At the PBEsol with a finer k-mesh on r2SCAN+rVV10 geometries level, a metal-ferroelectric-metal stack of (001)-oriented P4mm PbTiO3 and Al(001) electrodes at zero bias (17 cation planes thick, ending in PbO, fcc Al strained to fit the film, abrupt single-domain model) (remark: the same calculation in r2SCAN+rVV10 missed its lab check; sensitive to the k-mesh; a band edge is near the Fermi level in r2SCAN+rVV10, so carriers may spill into the film; includes any change in the interface's bonding) shows an electron barrier change ΔΦn upon polarization switching (away from the electrode minus toward it) of 0.31 eV.
At the LDA on r2SCAN+rVV10 geometries level, the Al(111)/w-Al0.67Sc0.33N(0001)/Al(111) capacitor in short circuit (8 cation planes thick, ordered alloy with zigzag chains of the rarer cation, fcc Al strained to fit the film, abrupt single-domain model, with 1/3 F added for each outermost cation at its top interface, at the bottom electrode) (remark: the same calculation in r2SCAN+rVV10 missed its lab check; an electrode reconstructed; includes any change in the interface's bonding) shows an electron barrier change ΔΦn upon polarization switching (away from the electrode minus toward it) of -0.17 eV.
According to RPBE on r2SCAN+rVV10 geometries, a metal-ferroelectric-metal stack of (001)-oriented P4mm KNbO3 and Rh(001) electrodes at zero bias (17 cation planes thick, ending in KO, fcc Rh strained to fit the film, abrupt single-domain model) (remark: the same calculation in r2SCAN+rVV10 missed its lab check; a band edge is near the Fermi level in r2SCAN+rVV10, so carriers may spill into the film; includes any change in the interface's bonding) has an electron barrier change ΔΦn upon polarization switching (away from the electrode minus toward it) of 0.58 eV.
According to TASK on r2SCAN+rVV10 geometries, the Pt(111)/w-Al0.67Sc0.33N(0001)/Pt(111) capacitor in short circuit (monodomain ferroelectric 6 cation layers thick, fcc Pt strained to be commensurate with it, less abundant cation ordered into zigzag chains, sharp interfaces) (remark: the same calculation in r2SCAN+rVV10 missed its lab check; the film is so thin that its interfaces distort its middle; includes any change in the interface's bonding) has an electron barrier change ΔΦn upon polarization switching (away from the electrode minus toward it) of -0.22 eV.
According to TASK on r2SCAN+rVV10 geometries, a w-AlN(0001) capacitor with SrO-terminated SrMoO3(001) electrodes under short-circuit boundary conditions (8 cation planes thick, cubic perovskite SrMoO3 strained to fit the film, single domain) (remark: the same calculation in r2SCAN+rVV10 missed its lab check; an electrode reconstructed; an interface reacted; sensitive to spin; includes any change in the interface's bonding) has an electron barrier change ΔΦn upon polarization switching (away from the electrode minus toward it) of 3.91 eV.
According to RPBE on r2SCAN+rVV10 geometries, a short-circuited Ru(0001)/wurtzite GaN(0001)/Ru(0001) capacitor (8 cation planes thick, hcp Ru strained to fit the film, abrupt single-domain model) (remark: the same calculation in r2SCAN+rVV10 missed its lab check; includes any change in the interface's bonding) has an electron barrier change ΔΦn upon polarization switching (away from the electrode minus toward it) of -0.53 eV.
At the PBEsol with a finer k-mesh on r2SCAN+rVV10 geometries level, a zero-bias MIM junction of FE Hf0.5Zr0.5O2(001) (Pca2_1) with Nb(110) on both sides (8 cation layers, ordered cation arrangement, mismatch taken up by straining the bcc Nb, abrupt interfaces, no domain walls, P = 0 taken at cubic fluorite) (remark: the same calculation in r2SCAN+rVV10 missed its lab check; includes any change in the interface's bonding) shows an electron barrier change ΔΦn upon polarization switching (away from the electrode minus toward it) of 0.20 eV.
At the PBEsol with a finer k-mesh on r2SCAN+rVV10 geometries level, a metal-ferroelectric-metal stack of (001)-oriented P4mm BaTiO3 and Pt(001) electrodes at zero bias (21 cation planes thick, ending in TiO2, fcc Pt strained to fit the film, abrupt single-domain model) (remark: the same calculation in r2SCAN+rVV10 missed its lab check; carriers spilled into the film in r2SCAN+rVV10, so barriers and fields reflect a pinned band edge, not the interface; includes any change in the interface's bonding) shows an electron barrier change ΔΦn upon polarization switching (away from the electrode minus toward it) of 0.45 eV.
At the r2SCAN+rVV10 level, a P4mm BaTiO3(001) slab between two RuO2-terminated SrRuO3(001) electrodes held at the same potential (17 cation planes thick, ending in BaO, cubic perovskite SrRuO3 strained to fit the film, abrupt single-domain model, with Ca in place of all the outermost cations at its top interface, at the top electrode) (remark: this method missed its lab check; sensitive to spin; a band edge is near the Fermi level in r2SCAN+rVV10, so carriers may spill into the film; includes any change in the interface's bonding) shows an electron barrier change ΔΦn upon polarization switching (away from the electrode minus toward it) of 0.71 eV, a change in electron barrier height on polarisation reversal (away from the electrode minus towards it, rescaled to a thick film) of 1.12 eV and a screening length λ_eff of 0.144 angstrom.
At the PBEsol on r2SCAN+rVV10 geometries level, a zero-bias MIM junction of FE Hf0.5Zr0.5O2(001) (Pca2_1) with Mo(110) on both sides (8 cation layers, ordered cation arrangement, mismatch taken up by straining the bcc Mo, abrupt interfaces, no domain walls, P = 0 taken at cubic fluorite) (remark: the same calculation in r2SCAN+rVV10 missed its lab check; includes any change in the interface's bonding) shows an electron barrier change ΔΦn upon polarization switching (away from the electrode minus toward it) of 0.21 eV.
According to PBEsol on r2SCAN+rVV10 geometries, a zero-bias MIM junction of FE Hf0.5Zr0.5O2(111) (Pca2_1) with Ru(0001) on both sides (6 cation planes thick, ordered alloy, hcp Ru strained to fit the film, abrupt single-domain model, polarization counted from cubic fluorite, with W in place of all the outermost cations and 1 O added for each outermost cation at its top interface, at the top electrode) (remark: the same calculation in r2SCAN+rVV10 missed its lab check; includes any change in the interface's bonding) has an electron barrier change ΔΦn upon polarization switching (away from the electrode minus toward it) of 0.31 eV.
According to TASK on r2SCAN+rVV10 geometries, a shorted capacitor of tetragonal (P4mm) PbTiO3 (001) between SrO-ended SrRuO3(001) electrodes (17 cation planes thick, ending in TiO2, cubic perovskite SrRuO3 strained to fit the film, abrupt single-domain model, with Hf in place of all the outermost cations at its top interface, at the top electrode) (remark: the same calculation in r2SCAN+rVV10 missed its lab check; sensitive to spin; a band edge is near the Fermi level in r2SCAN+rVV10, so carriers may spill into the film; carriers spilled into the film in r2SCAN+rVV10, so barriers and fields reflect a pinned band edge, not the interface; includes any change in the interface's bonding) has an electron barrier change ΔΦn upon polarization switching (away from the electrode minus toward it) of 0.95 eV.
According to LDA on r2SCAN+rVV10 geometries, a wurtzite-phase ZnO (0001) layer between two grounded Ta-terminated TaN (111) contacts (monodomain film 8 cation layers thick, rock-salt-type TaN strained into registry with it) (remark: the same calculation in r2SCAN+rVV10 missed its lab check; an interface reacted; sensitive to the k-mesh; carriers spilled into the film in r2SCAN+rVV10, so barriers and fields reflect a pinned band edge, not the interface; includes any change in the interface's bonding) has an electron barrier change ΔΦn upon polarization switching (away from the electrode minus toward it) of -0.01 eV.
According to PBEsol on r2SCAN+rVV10 geometries, a zero-bias MIM junction of FE Hf0.5Zr0.5O2(001) (Pca2_1) with W(110) on both sides (8 cation planes thick, ordered alloy, bcc W strained to fit the film, abrupt single-domain model, polarization counted from cubic fluorite, with Ta in place of all the outermost cations and 1/2 O added for each outermost cation at its top interface, at the top electrode) (remark: the same calculation in r2SCAN+rVV10 missed its lab check; includes any change in the interface's bonding) has an electron barrier change ΔΦn upon polarization switching (away from the electrode minus toward it) of 0.68 eV.
At the PBEsol on r2SCAN+rVV10 geometries level, a wurtzite-phase Al0.67Sc0.33N (0001) layer between two grounded Ti-terminated TiN (111) contacts (8 cation planes thick, ordered alloy with zigzag chains of the rarer cation, rock-salt TiN strained to fit the film, abrupt single-domain model, with 2/3 N added for each outermost cation at its top interface, at the top electrode) (remark: the same calculation in r2SCAN+rVV10 missed its lab check; the electrode is strained by up to 5.6%; an electrode reconstructed; includes any change in the interface's bonding) shows an electron barrier change ΔΦn upon polarization switching (away from the electrode minus toward it) of 0.15 eV.
At the RPBE on r2SCAN+rVV10 geometries level, a shorted TiN/PbTiO3/TiN ferroelectric capacitor (tetragonal P4mm film, all layers (001)-oriented) (17 cation planes thick, ending in PbO, rock-salt TiN strained to fit the film, abrupt single-domain model) (remark: the same calculation in r2SCAN+rVV10 missed its lab check; the electrode is strained by up to 8.1%; carriers spilled into the film in r2SCAN+rVV10, so barriers and fields reflect a pinned band edge, not the interface; includes any change in the interface's bonding) shows an electron barrier change ΔΦn upon polarization switching (away from the electrode minus toward it) of -0.05 eV.